Simulation summary

Compound; Symmetry; System; Theory; Remark; Result
C replacing O, plus added H, near the interface of an amorphous HfO2 layer on amorphous InGa3Zn2O8; -; a-InGa3Zn2O8 side of interface 1, d = 1.9 Å; r²SCAN; "one site in one model; a metastable level in HSE06; the glass itself may hold the carrier; the passivant doesn't stay bonded at the defect; includes a wider rearrangement of the stack; the same calculation in HSE06 missed its lab check"; thermodynamic transition level ε(+2/+1) relative to the valence band maximum of amorphous InGa3Zn2O8 1.12 eV
ZrSiO4; I41/amd; P on Si's site next to P on Si's site, charge +1, spin 1/2, about Cs symmetry; HSE; this charge is never the stable one; "total oxygen spin population 0.22 electrons; total phosphorus spin population 0.01 electrons; total silicon spin population 0.02 electrons; total zirconium spin population 0.75 electrons"
OH-terminated amorphous InGaZnO4 (6.9 OH nm⁻²); -; "band of the Si-O stretch of O bonded to Ga and Si (one mode per cell) at the reacting site before the step O-Si(SiCl3)Cl2* + H2O → O-Si(SiCl3)Cl(OH)* + HCl (earlier: Si2Cl6 binds at O-H and loses Cl as HCl; SiCl3 = trichlorosilyl), cell area 1.2 nm²"; GGA-PBEsol; one small patch, and a learned potential made the glass; mean bond length ⟨r⟩ of the stretching bonds 1.597 Å
gaseous MoCl5(NiPr2); -; name: pentachloro(diisopropylamido)molybdenum; binary-encounter-Bethe (BEB) theory on G0W0 levels//ωB97X-D3(BJ); "not checked against measurements; spin-contaminated"; "total electron-impact ionization cross section at 70 eV 42.3 Å²; total electron-impact ionization cross section at 100 eV 40.8 Å²; total electron-impact ionization cross section at 200 eV 31.8 Å²; total electron-impact ionization cross section at 500 eV 18.4 Å²; total electron-impact ionization cross section at 1000 eV 11.1 Å²"
CuAu-I ordered InGaAs2; P-4m2; Zn on Ga's site next to a vacancy of As, an ordered alloy, in its lowest form at each charge; DD-r2SCAN; not checked against measurements; "P_min (q = +2, E_F at VBM), lowest principal value of the elastic dipole tensor P_ij (P > 0 for expansion) 5.1 eV; intermediate principal value of the elastic dipole tensor (positive = expansive) for charge state +2, Fermi level at the VBM 8.3 eV; largest eigenvalue of the defect force-dipole tensor at charge +2, with the Fermi level at the valence band edge (positive when the defect expands the lattice) 14.2 eV"
H–Ge(100)(2×1) with one Ge–H bond per dimer atom; -; Cl atom (bonded to Ge of the surface) of the adsorbed product of the step Ge-H* + BCl3 → Ge-Cl* + BHCl2, adsorption density 0.78 nm⁻²; r2SCAN ΔSCF on r2SCAN+rVV10 geometries; the product may have lower forms; E_B(Cl 2p3/2) (adsorbate-free surface E_vac = 0, calibrated to one experimental line) 203.10 eV
a single Hf adatom on Re(0001); -; -; r2SCAN+rVV10; this method missed its lab check on barriers; lowest hopping diffusion barrier 0.288 eV
gaseous CuF(OH); -; name: fluoro(hydroxo)copper; binary-encounter-Bethe (BEB) theory on G0W0 levels//ωB97X-D3(BJ); not checked against measurements; "peak total electron-impact ionisation cross-section 6.43 Å²; electron energy at which the ionization cross section peaks 122 eV"
*CCCH2O → *CH2CC + *O over Ir(100); -; -; optB88-vdW//rev-vdW-DF2; not checked against measurements; reaction energy E_rxn, non-interacting separate adsorbates -0.60 eV
CH3CH(CH)NCHCNC(CH3)CH3* dissociation into CH3C(CH3)NCCHN* and CH3CHCH* on the Co/Si-terminated CoSi2(110) surface; -; -; rev-vdW-DF2; -; "TS C···N distance (bond cleavage) 2.01 Å; magnitude of the TS imaginary frequency with the slab atoms held fixed 385 1/cm; net Bader charge on the adsorbate in the activated complex -2.23 e; ΔZPE‡ (forward) -0.07 eV"
gaseous InBr3(OMe2); -; name: tribromo(dimethyl ether)indium; G0W0@ωB97X-D3(BJ)//ωB97X-D3(BJ); not checked against measurements; "vertical ionization energy from occupied level 2 (counted from the HOMO, degenerate levels as one) 10.5 eV; vertical ionization energy from occupied level 3 (counted from the HOMO, degenerate levels as one) 10.9 eV; vertical ionization energy from occupied level 4 (counted from the HOMO, degenerate levels as one) 11.7 eV; vertical ionization energy from occupied level 5 (counted from the HOMO, degenerate levels as one) 11.8 eV; vertical ionization energy from occupied level 6 (counted from the HOMO, degenerate levels as one) 12.3 eV; vertical ionization energy from occupied level 7 (counted from the HOMO, degenerate levels as one) 13.4 eV"
amorphous In-Ga oxide (In:Ga = 3:1); -; "O atom (bonded to 3 In and 1 Ga; 3.21 Å from the defect) at an O vacancy (charge +2; the missing O was bonded to 3 In; nearest metals In at 2.4 Å, In at 2.6 Å, In at 2.8 Å, In at 2.8 Å and Ga at 2.9 Å)"; r²SCAN; "such values missed their lab check; a learned potential made the glass"; "nuclear quadrupole coupling constant C_Q of ¹⁷O -2.22 MHz; quadrupolar asymmetry 0.33"
S diffusion along the (11-21)[1-100] symmetric tilt grain boundary in hcp Ru; -; -; GGA-PBEsol; the same calculation in r2SCAN missed its lab check; "sum of migration energy along [1-100] and any defect formation energy 3.15 eV; sum of migration energy along [11-2-6] and any defect formation energy 3.28 eV; activation energy difference relative to bulk diffusion, along the easiest direction -0.09 eV; activation energy in the easiest direction minus the bulk value, plus the segregation energy -1.50 eV"
amorphous Ga-Zn oxide (Ga:Zn = 1:1); -; O atom (bonded to 3 Ga at 1.85 to 1.95 Å), defect-free, quenched sample 7; r2SCAN with semicore states; "such values missed their lab check; a learned potential made the glass"; nuclear quadrupole coupling constant C_Q of ¹⁷O 4.36 MHz
entrance-channel complex of the gas-phase TaI5 + SiH(CH3)3 → TaHI4 + SiI(CH3)3 exchange reaction; -; spin multiplicity 1; r2SCAN-D4//ωB97X-D3(BJ); not checked against measurements; enthalpy at 298 K with respect to the infinitely separated reactants -43.4 kJ mol⁻¹
Si(100)-(2×1), with one I on each dimer atom; -; etch step (*Si)2(*SiI)SiI + H2O(g) → (*Si)2SiI(OH) + *SiHI (H2O breaking the Si-Si dimer bond), 1.18 nm² cell; rev-vdW-DF2//r2SCAN+rVV10; "not checked against measurements; includes the strain of a crowded layer"; "adsorption energy E_ads before reaction (negative = exothermic) -0.16 eV; reaction energy ΔE_r (product relative to isolated reactants) 0.63 eV"
aqueous species Ta(C6H4O2)2(OH)2⁻; -; "distorted octahedral, singlet, ligand bound by 4 phenolic O; ligand, in any protonation state: catecholate"; B3LYP-D4/C-PCM with no outer waters; -; largest harmonic wavenumber 3827 1/cm
InP; P63mc; wurtzite structure, in tension along [2-1-10], other stresses relaxed; r²SCAN; -; "transverse strain along [0001] at 1% tensile strain -0.2 %; transverse strain along [0001] at 2.5% tensile strain -0.4 %; transverse strain along [0001] at 5% tensile strain -0.9 %; transverse strain along [0001] at 7.5% tensile strain -1.3 %; transverse strain along [0001] at 10% tensile strain -1.9 %; transverse strain along [0001] at 12.5% tensile strain -2.4 %"
m-zirconia; -; (C_{O} + C_{O}) complex, charge -1, spin 1/2, on the O site with 4 Zr at a mean 2.21 Å and the O site with 3 Zr at a mean 2.09 Å, about C1 symmetry, nucleus: Zr with 6 O at 2.08 to 2.29 Å and 1 C at 2.38 Å, 3.72 Å from the atom with the most spin; PBEsol on HSE06 geometries; "hardly checked against measurements for such a metal; this charge is never the stable one; much of the isotropic part may be the PAW potential's error; the isotropic part is numerically unsure by about 3 MHz; the orbital term is left out, and may be large; the isotropic part lacks core polarization"; ⁹¹Zr isotropic hyperfine coupling constant 1.05 MHz
alpha-Al2O3; R-3c; C on O's site next to C on O's site, in its lowest form at each charge; DD-r2SCAN; not checked against measurements; "relaxation volume of the defect with charge +1, electron chemical potential at the VBM 10.0 Å^3; relaxation volume at charge +1, Fermi level at the bottom of the conduction band 18.0 Å^3"
hafnium oxide; No. 29; (N_{O} + La_{Hf}) complex, ground-state structure at each charge state q; DD-r2SCAN; "the supercell may bias an open shell's anisotropy; not checked against measurements"; "linear strain dependence of the formation energy under in-plane biaxial tension on (001), defect charge +1, Fermi level pinned at the valence band edge -259 meV/%; formation energy change per unit tensile strain under [100] uniaxial stress, q = +1, E_F at the valence band maximum -119 meV/%"
reaction of PtF6 with N2H4 to form Pt(NH2NH)F5 and HF in the gas phase; -; -; ωB97M-V//ωB97X-D3(BJ); "this method missed its lab check on activation energies; strong spin-orbit coupling is left out"; activation enthalpy at 298 K relative to the separated reactants on the triplet surface -201.2 kJ mol⁻¹
bare Rh(111) slab; -; "Cl atom (in Cl4W; bonded to W, and to Rh of the surface; one of 3 alike) of the adsorbed product of the step WCl5 → WCl4* + Cl*, adsorption density 1.01 nm⁻²"; r2SCAN on r2SCAN+rVV10 geometries; the product may have lower forms; "atoms-in-molecules (AIM) charge on Cl in the ground state -0.47 e; net Bader charge of the core-ionized chlorine atom, core-hole charge included -0.01 e; screening electrons gained by the adsorbate with the core hole (Bader count, which overstates charge transfer) 0.77; initial-state Cl 2p3/2 CLS range over like atoms (max − min) 0.34 eV"
LaCl3(10-10) facet; -; reaction La(acnac)2* + Cl* + Hacnac(g) → La(acnac)3* + HCl(g) (acnac = 4-iminopent-2-en-2-olate) at a top La atom (originally bonded to 8 Cl), 1.96 nm² surface cell; RPBE//r2SCAN+rVV10; "not checked against measurements; a state may be metastable"; ΔE_rxn for the ligand-uptake step 1.22 eV
cubic ZnS (F-43m) with Ga on 3.12% of the Zn sites (8.0×10²⁰ cm⁻³); -; periodic array of neutral dopants, at the undoped r2SCAN lattice, no spin-orbit coupling; r²SCAN; "not checked against measurements; its carriers are neither clearly free nor bound"; "mean energy of the minority-spin Ga s level in the conduction band (above the valence band edge) 3.12 eV; bottom of the minority-spin Ga s level in the conduction band (above the valence band edge) 3.02 eV; top of the minority-spin Ga s level in the conduction band (above the valence band edge) 3.17 eV; filling of the minority-spin Ga s level in the conduction band 0.0 %; share on Ga of the minority-spin Ga s level in the conduction band 38 %"
tetragonal P42/nmc ZrO2 with Sr and W substituting 6.25% and 6.25% of the cations, respectively; -; relaxed lattice parameters and positions (zero stress), one Zr28Sr2W2O64 SQS, no configurational averaging; r2SCAN+rVV10; -; cell volume normalized per cation site 34.33 Å^3
second transition state of Si-O bond rupture in the wet etching of SiO2 by aqueous OH⁻ (cluster model Si(OSiH3)(OH)2-OSiH3); -; "4 further explicit waters, etchant at 1 mol/L, associative path; at this point: Si-O breaks"; B3LYP-D4/C-PCM; -; "Si-O bond distance (bond to the leaving group) 2.275 Å; modulus of the imaginary frequency ω_i 171 1/cm"
bare β-Si3N4(0001); -; "band of the rock of CH3 bonded to N (mixed with the antisymmetric deformation of CH3 bonded to N; the highest in wavenumber of 3 such; one mode per cell) at the reacting site after the step SiMe3(NMe2) → SiMe3* + NMe2*, 1.5 nm² cell"; GGA-PBEsol; "not checked against measurements; the product may have lower forms"; IR intensity per cell with the field normal to the surface 19 km/mol
intermediate in the insertion reaction Al(CH3)3 + SiHCl → Al(SiHClCH3)(CH3)2 in the gas phase; -; singlet state, off-pathway, with both old and new bonds present; ωB97X-D3(BJ); -; "entropy change from the isolated reactants at 298 K and 1 bar -176.1 J/(mol K); additional inter-reactant Al–Cl bond distance 2.24 Å; Al–Cl Mayer BO (additional inter-reactant bond) 0.70; sum of Hirshfeld charges on the atoms of the first reactant 0.09 e"
H interface diffusion at the Cu(111) ∥ TaN(0001) CSL interface (WC-type TaN, N termination); -; surface cell ratio 4:3, misorientation 30°, ε1 = -0.6% and ε2 = -0.6% in TaN; RPBE; "the same calculation in r2SCAN missed its lab check; an idealized interface"; "barrier to interstitial diffusion of H along [-101] 0.31 eV; barrier to interstitial diffusion of H along [1-21] 0.31 eV"
aqueous Si-O scission with HF as the etching species (Si(OH)F2-OSiH3 cluster for SiO2); -; microsolvated by 4 extra waters, 1 mol/L etchant, associative route; r2SCAN-D4/SMD//B3LYP-D4; this method missed its lab check; "ΔG of the reactant complex vs. separated reactants (25 °C) 11.7 kJ mol⁻¹; first transition-state free energy with respect to infinitely separated reactants (silicon–fluorine bond formation and hydrogen transfer, 25 °C) 31.8 kJ mol⁻¹; Gibbs free energy change for forming the intermediate adduct from the separated reactants at 25 °C -3.1 kJ mol⁻¹; Gibbs energy of the Si–O cleavage/H-transfer transition state TS2 at 25 °C relative to the reactants at infinite separation 28.9 kJ mol⁻¹; ΔG_PC relative to isolated reactants (T = 25 °C) 10.4 kJ mol⁻¹"
wurtzite AlN; P63mc; Mo on Al's site, net spin 2 μB at charge +1 and 1 μB at charge 0; r²SCAN; "the spin is unsure; such energies were too low in their lab check"; "vertical transition energy for radiative electron capture, initial charge state +1 0.88 eV; vertical photoionization energy for electron emission from charge state 0 2.31 eV; E_em^vert (h⁺ capture, initial q = 0) 2.60 eV; Franck-Condon photoionization energy for hole release from charge +1 4.02 eV"